DFT results

With DFT-r2SCAN, we obtain for the Ti-C pair (Ti_Si–C_Si) in β-silicon nitride (space group #176) a ΔE relative to the closest pair (lowest found, q = 0, d = 3.89 Å) of 0.37 eV.
Calculations on a (10-10)-oriented C14 HfAl2 surface (space group #194) (Hf2Al-terminated, with 2 Al beneath) with DFT-r2SCAN yield a workfunction of 3.93 eV.
Calculations on an isolated Fe solute atom in C15 LaNi2 with DFT-r2SCAN (remark: it replaces Ni; with a chemical potential of -0.3 eV for the replaced atom) yield an enthalpy of solution from the pure element of 0.59 eV.
Calculations on Zr on the Y site in trigonal yttrium oxyfluoride with r2SCAN with HSE06 band edges yield an unpaired electron number in the q = +1 state of 0.00, an unpaired electron number in the q = 0 state of 1, an unpaired electron number in the q = -1 state of 0.00, an unpaired electron number in the q = -2 state of 1 and an unpaired electron number in the q = -3 state of 0.00.